Simulation summary

[r²SCAN] Mg2LaSc3Zr2O2 in #69: mean nearest-neighbour (NN) distance of lanthanum for a coordination number of 2 = 2.597 Å